DFT results

With r²SCAN, we obtain for Ca3Cd2In [Cmmm] a volume of 27.9 Å³ per atom.